With r²SCAN+rVV10, we obtain for a freestanding Hf₀.₅Zr₀.₅O₂ membrane with (101) faces and 6 cation layers, derived from the tetragonal P42/nmc polymorph (indexed on a 3.6 × 3.6 × 5.2 Å cell, Hf and Zr in alternate planes, bare, doped with 1 La for Hf and 1 F for O per 45 Å² cell, dopants in the second cation layer) (remark: not checked against measurements; includes a move of the F to the surface) a closest La···F contact distance of 4.59 angstrom and a mean per-bond change in bond vector at large distances from the dopants of 0.04 angstrom.